First-principles data

Zr$_{4}$CN (space group I4$_{1}$md), (110) surface, 10.8-Å-thick slab
functional: PBEsol
E$_{surf}$: 2.5 J/m2

Sc-Ir-Pt-Zn compound Sc$_{4}$IrPt$_{2}$Zn (space group R$\bar{3}$m), Mg at the Sc position (Mg$_\text{Sc}$) (8-fold site), substitution level 1/16
functional: PBEsol
energy of substitution: 0.5 eV

Rh-Pd-Zn-Al compound RhPdZnAl (space group P4mm), Ag at the Rh position (Ag$_\text{Rh}$), substitution level 1/8
functional: PBEsol
D(E) averaged from about 0.4 eV below to about 0.4 eV above E$_{F}$: 0.365 states/eV per atom

Ca-Y-Zn compound Ca$_{2}$YZn$_{3}$, slab cut parallel to the (110) plane, around 8 angstroms thick, outermost calcium swapped out for magnesium
functional: HSE06
D(E) averaged from about 0.2 eV below to about 0.2 eV above E$_{F}$: 0.504 states/eV per atom